formula  symmetry  system  method  result
cubic CaNaSb  F-43m  type: ZrBeSi  the RPA on a second structure type (on r²SCAN's orbitals)  relative energy of the ZrBeSi-type form by the RPA 6 meV per atom
cubic AuGeSc  F-43m  type: ZrBeSi  the RPA on a second structure type (on r²SCAN's orbitals)  relative energy of the ZrBeSi-type form by the RPA 85 meV per atom; absolute RPA energy difference from the ZrBeSi-type form 85 meV per atom
hexagonal HNZr  P-62m  -  the RPA on a second structure type (on r²SCAN's orbitals)  relative energy of the ZrBeSi-type form by the RPA 112 meV per atom
half-Heusler NiSbY  -  type: ZrBeSi  the RPA on a second structure type (on r²SCAN's orbitals)  relative energy of the ZrBeSi-type form by the RPA 95 meV per atom